Compound & Case & Method & Remark & Result \\
\hline
H-terminated Si(001)-(2×1) under +3.0% biaxial strain & reaction H* + H* → H2(g) (recombinative desorption) at the two atoms of one dimer (Si-H and Si-H), surface supercell of 2.51 nm² & rev-vdW-DF2//r²SCAN+rVV10 & r2SCAN+rVV10 missed its lab check on barriers & activation energy barrier (E$_a$) 2.50 eV; ΔE‡_rev (adsorbed products) 0.61 eV \\
Ru(0001) whose terrace holds 6.0 Cl atoms per nm² & etch step *RuO2 + *Cl → RuO2Cl(g) (the Ru is an adatom, and takes Cl from the terrace), cell area 1.01 nm² & RPBE//r²SCAN+rVV10 & not checked against measurements; no saddle was found; the open-shell product is less sure & activation energy from the initial state 2.16 eV; maximum energy climb along the path through desorption, from any state to a later one 2.20 eV \\
hydroxylated α-cristobalite SiO$_2$(101) surface with a single-silanol density of 4.9 OH/nm² & etch step (*CH2)(*O)2SiF + CH3F(g) → (*O)2SiF2 + *CH2(CH3) (CH3F breaking the Si-C back bond; CH2 in place of one of the site's O neighbours), cell area 1.63 nm² & HSE06-D3(BJ)//r²SCAN+rVV10 & r2SCAN+rVV10 missed its lab check on barriers & intrinsic barrier from the adsorbed state 3.52 eV; transition-state energy relative to the separated reactants 3.20 eV \\
hydroxylated (0001) surface of α-Al$_2$O$_3$ with a bridging OH density of 15.3 nm⁻² & reaction O-SiMe2(NMe2)* + H2O → O-SiMe2(OH)* + HNMe2 (co-reactant's ligand exchange; following O-H* + SiMe2(NMe2)2 → O-SiMe2(NMe2)* + HNMe2; the grafted Si is bonded to one O of the surface), surface supercell of 1.37 nm² & ωB97M-V//r²SCAN+rVV10 & r2SCAN+rVV10 missed its lab check on barriers & forward reaction barrier from the adsorbed state 1.69 eV; transition-state energy relative to the separated reactants 1.07 eV; ΔE‡_rev (adsorbed products) 1.93 eV \\
clean TiN(100) & reaction [C4H9S]* + W(CO)6 → [C4H9S]W(CO)5* + CO at a full inhibitor layer of butanethiol (bound by BuSH → C4H9S* + ½ H2; 5.6 per nm²), supercell area of 1.78 nm² & rev-vdW-DF2//r²SCAN+rVV10 & not checked against measurements; from a constrained structure, not a true saddle; its electronic state is in doubt; the reference layer relaxed to a lower form & transition-state energy relative to the adsorbed state 5.44 eV \\
(111) surface of germanium with every outermost atom terminated by a single hydrogen atom & etch step (*Ge)2GeF2 + HF(g) → (*Ge)GeF3 + *GeH (HF breaking the Ge-Ge back bond; once the site has reacted with 1 HF), in-plane cell area of 1.25 nm² & r²SCAN+rVV10 & this method missed its lab check on barriers & ΔE‡ relative to the adsorbed reactants 1.60 eV; transition-state energy relative to the separated reactants 1.16 eV; reverse activation energy 1.26 eV \\
otherwise chlorine-terminated Si(001) 2x1 surface & reaction Cl* + H* → HCl(g) (recombinative desorption) at the two atoms of one dimer (Ge-Cl and Ge-H), surface supercell of 2.36 nm² & HSE06-D3(BJ)//r²SCAN+rVV10 & r2SCAN+rVV10 missed its lab check on barriers & activation energy barrier (E$_a$) 1.71 eV; ΔE‡_rev (adsorbed products) 0.12 eV; overall barrier height, largest energy difference between any state and a later, higher one, counting desorption 2.07 eV \\
model native oxide of Cu: Cu$_2$O(100), bridging OH coverage 5.6 per nm² & reaction O-H* + Ru(cymene)(chd) → O-Ru(cymene)(chd·H)* (Ru(cymene)(chd) = (1,3-cyclohexadiene)(p-cymene)ruthenium), supercell area of 1.43 nm² & rev-vdW-DF2//r²SCAN+rVV10 & r2SCAN+rVV10 missed its lab check on barriers; a lower path may exist; crowded by its periodic images & transition-state energy relative to the adsorbed state 1.33 eV \\